First-principles data

* 4H-SiC (P63mc), interstitial P, in the growth that favours it most, with chemical potentials relative to the elements of 0 eV for P: r²SCAN with HSE06 band edges (remark: a lower state may be missing; the guest may have taken a host atom's site; an unsure finite-size correction; not checked against measurements) ΔEf(q = +5) with the Fermi energy at the VBM 3.82 eV
* tetragonal ordered In₀.₅Al₀.₅P (No. 115), Zr substituting for In (ZrIn), best-case growth conditions for incorporation, μ_Zr = -2.99 eV and μ_In = -0.62 eV with the elemental standard states as zero: r²SCAN with HSE06 band edges (remark: the defect may not keep this charge in a larger cell; not checked against measurements) ΔEf(q = -2) with the Fermi energy at the VBM 7.54 eV
* wurtzite CdS (P63mc), Er on Cd's site, in the growth that favours it most, with chemical potentials relative to the elements of -3.6 eV for Er and 0 eV for Cd: r²SCAN+rVV10 with HSE06 band edges + a hydrogenic model with r²SCAN's band mass (remark: the guest's 4f shell is frozen; not checked against measurements) ΔEf(q = 0) with the Fermi energy at the VBM 1.34 eV
* InN (indium nitride), Au substituting for In (AuIn), μ_Au = -0.94 eV and μ_In = 0 eV, referenced to the elements: r²SCAN with HSE06 band edges (remark: an unsure finite-size correction; not checked against measurements) ΔEf(q = +2) with the Fermi energy at the VBM 4.52 eV, ΔEf(q = +1) with the Fermi energy at the VBM 4.92 eV, defect formation enthalpy with the Fermi energy at midgap 5.20 eV
* MgZn7Se8 (F-43m), interstitial Au, an ordered alloy, in the growth that favours it most, with chemical potentials relative to the elements of 0 eV for Au: r²SCAN with HSE06 band edges (remark: a lower state may be missing; not checked against measurements) ΔEf(q = +1) with the Fermi energy at the VBM 0.66 eV, ΔEf(q = 0) with the Fermi energy at the VBM 3.03 eV, ΔEf(q = -1) with the Fermi energy at the VBM 5.43 eV, defect formation enthalpy with the Fermi energy at midgap 1.90 eV
* HfSiO4 (I41/amd), Ce on Hf's site, in the growth that favours it most, with chemical potentials relative to the elements of -8.97 eV for Ce and -9.45 eV for Hf: r²SCAN with HSE06 band edges (remark: not checked against measurements) ΔEf(q = 0) with the Fermi energy at the VBM 0.70 eV, ΔEf(q = -1) with the Fermi energy at the VBM 4.80 eV, ΔEf(q = -2) with the Fermi energy at the VBM 12.59 eV, defect formation enthalpy with the Fermi energy at midgap 0.70 eV
* CuAu-ordered Ga₀.₅Al₀.₅As (No. 115), Ce substituting for Ga (CeGa), ordered alloy, under the most favorable growth conditions for the defect, Δμ_Ce = -3.54 eV and Δμ_Ga = -0.9 eV relative to the elemental phases: r²SCAN with HSE06 band edges (remark: the defect may not keep this charge in a larger cell; not checked against measurements) ΔEf(q = -1) with the Fermi energy at the VBM 5.02 eV
* AlSb (aluminum antimonide), Mn interstitial defect (Mnᵢ), under the most favourable growth conditions for the dopant, Δμ_Mn = -0.45 eV relative to the elemental phase: r²SCAN+rVV10 with HSE06 band edges (remark: a lower state may be missing; the guest may have taken a host atom's site; not checked against measurements) ΔEf(q = -1) with the Fermi energy at the VBM 3.87 eV
* galena (PbS) (Fm-3m), Ag on Pb's site, in the growth that favours it most, with chemical potentials relative to the elements of -0.12 eV for Ag and -1.26 eV for Pb: r²SCAN+rVV10 with HSE06 band edges + a hydrogenic model with r²SCAN's band mass (remark: not checked against measurements) ΔEf(q = 0) with the Fermi energy at the VBM 0.41 eV
* Al7BN8 (Cm), Li on B's site, an ordered alloy, in the growth that favours it most, with chemical potentials relative to the elements of -0.66 eV for Li and -1.72 eV for B: r²SCAN with HSE06 band edges (remark: the host itself is unstable; the chemical potentials are unsure; not converged with the cell's size; not checked against measurements) ΔEf(q = +2) with the Fermi energy at the VBM 1.70 eV, ΔEf(q = -2) with the Fermi energy at the VBM 4.43 eV, defect formation enthalpy with the Fermi energy at midgap -0.66 eV
* Al8SbAs7 (F-43m), La on Al's site, an ordered alloy, on the 16e site with 4 As neighbours at a mean 2.48 Å, in the growth that favours it most, with chemical potentials relative to the elements of -2.5 eV for La and 0 eV for Al: r²SCAN with HSE06 band edges (remark: a lower state may be missing; not converged with the cell's size; the defect may not keep this charge in a larger cell; not checked against measurements) ΔEf(q = +1) with the Fermi energy at the VBM 2.44 eV
* tetragonal ordered Ga₀.₅Al₀.₅Sb (No. 115), Ge substituting for Sb (GeSb), ordered alloy, under the most favorable growth conditions for the defect, Δμ_Ge = 0 eV and Δμ_Sb = -0.41 eV relative to the elemental phases: r²SCAN+rVV10 with HSE06 band edges + a hydrogenic model with r²SCAN's band mass (remark: not checked against measurements) ΔEf(q = 0) with the Fermi energy at the VBM 0.68 eV
* Ga7AlAs8 (F-43m), Nb on Ga's site, an ordered alloy, on the 4a site with 4 As neighbours at a mean 2.46 Å, in the growth that favours it most, with chemical potentials relative to the elements of -1.35 eV for Nb and -0.67 eV for Ga: r²SCAN with HSE06 band edges (remark: the defect may not keep this charge in a larger cell; not checked against measurements) ΔEf(q = -1) with the Fermi energy at the VBM 4.22 eV
* tetragonal Zn₂SnO₄ (zinc orthostannate) (No. 91), P substituting for Sn (PSn), best-case growth conditions for incorporation, μ_P = -1.92 eV and μ_Sn = 0 eV with the elemental standard states as zero: r²SCAN with HSE06 band edges (remark: not checked against measurements) ΔEf(q = +1) with the Fermi energy at the VBM -0.56 eV, defect formation enthalpy with the Fermi energy at midgap 1.07 eV
* ceria (CeO2) (Fm-3m), Cd on Ce's site, in the growth that favours it most, with chemical potentials relative to the elements of -1.42 eV for Cd and -8.97 eV for Ce: r²SCAN with HSE06 band edges (remark: not checked against measurements) ΔEf(q = +3) with the Fermi energy at the VBM 1.53 eV, ΔEf(q = +1) with the Fermi energy at the VBM 2.43 eV, ΔEf(q = 0) with the Fermi energy at the VBM 3.55 eV, ΔEf(q = -1) with the Fermi energy at the VBM 4.92 eV, ΔEf(q = -2) with the Fermi energy at the VBM 5.79 eV, defect formation enthalpy with the Fermi energy at midgap 2.16 eV
* ferroelectric LiNbO3 (R3c), Fe on Nb's site, in the growth that favours it most, with chemical potentials relative to the elements of -2.64 eV for Fe and -7.72 eV for Nb: r²SCAN with HSE06 band edges (remark: an unsure finite-size correction; not checked against measurements) ΔEf(q = +7) with the Fermi energy at the VBM -4.12 eV, ΔEf(q = +6) with the Fermi energy at the VBM -4.83 eV
* tetragonal germanium dioxide, C substituting for O (CO), best-case growth conditions for incorporation, μ_C = 0 eV and μ_O = -2.73 eV with the elemental standard states as zero: r²SCAN with HSE06 band edges (remark: an unsure finite-size correction; not checked against measurements) ΔEf(q = +6) with the Fermi energy at the VBM -4.18 eV, ΔEf(q = +5) with the Fermi energy at the VBM -2.21 eV, ΔEf(q = +4) with the Fermi energy at the VBM -1.70 eV
* rutile magnesium fluoride (No. 136), Au interstitial defect (Auᵢ), μi = μi(pure element) for every species: HSE06 (remark: a lower state may be missing; the guest may have taken a host atom's site; not checked against measurements) ΔEf(q = +3) with the Fermi energy at the VBM -2.51 eV, ΔEf(q = +2) with the Fermi energy at the VBM -1.42 eV
* Ge4Se3S (P-1), Sn on Se's site, an ordered alloy, on the 2i site with 3 Ge neighbours at a mean 2.57 Å, in the growth that favours it most, with chemical potentials relative to the elements of -0.47 eV for Sn and -0.48 eV for Se: r²SCAN+rVV10 with HSE06 band edges (remark: a lower state may be missing; not checked against measurements) ΔEf(q = -1) with the Fermi energy at the VBM 2.90 eV, ΔEf(q = -2) with the Fermi energy at the VBM 3.77 eV
* rocksalt lead selenide, Ta interstitial defect (Taᵢ), under the most favourable growth conditions for the dopant, Δμ_Ta = -0.4 eV relative to the elemental phase: r²SCAN+rVV10 with HSE06 band edges (remark: a lower state may be missing; not checked against measurements) ΔEf(q = +4) with the Fermi energy at the VBM 0.92 eV
* gamma-InSe (R3m), interstitial Pt, in the growth that favours it most, with chemical potentials relative to the elements of -0.62 eV for Pt: r²SCAN+rVV10 with HSE06 band edges (remark: a lower state may be missing; not checked against measurements) ΔEf(q = +1) with the Fermi energy at the VBM 1.10 eV, ΔEf(q = 0) with the Fermi energy at the VBM 1.10 eV, ΔEf(q = -1) with the Fermi energy at the VBM 2.49 eV, defect formation enthalpy with the Fermi energy at midgap 1.10 eV
* cristobalite-like GeSe2 (I-42d), Sn on Se's site, in the growth that favours it most, with chemical potentials relative to the elements of -0.54 eV for Sn and -0.42 eV for Se: r²SCAN+rVV10 with HSE06 band edges (remark: not converged with the cell's size; an unsure finite-size correction; not checked against measurements) ΔEf(q = +4) with the Fermi energy at the VBM 0.41 eV, ΔEf(q = +3) with the Fermi energy at the VBM 0.54 eV
* monoclinic arsenic triselenide (No. 14), Co substituting for As (CoAs), 4e site, ⟨d(Se)⟩ = 2.42 Å over 3 neighbours, μ_Co − μ_Co(elemental) = 0 eV, μ_As − μ_As(elemental) = 0 eV: r²SCAN+rVV10 with HSE06 band edges (remark: not checked against measurements) ΔEf(q = +1) with the Fermi energy at the VBM 0.70 eV, ΔEf(q = 0) with the Fermi energy at the VBM 0.93 eV, ΔEf(q = -1) with the Fermi energy at the VBM 1.63 eV, ΔEf(q = -2) with the Fermi energy at the VBM 3.72 eV, ΔEf(q = -3) with the Fermi energy at the VBM 5.80 eV, defect formation enthalpy with the Fermi energy at midgap 0.63 eV
* monoclinic WO₃ (tungsten trioxide) (No. 14), Fe interstitial defect (Feᵢ), under the most favourable growth conditions for the dopant, Δμ_Fe = -0.79 eV relative to the elemental phase: r²SCAN with HSE06 band edges (remark: a lower state may be missing; an unsure finite-size correction; not checked against measurements) ΔEf(q = +5) with the Fermi energy at the VBM -9.10 eV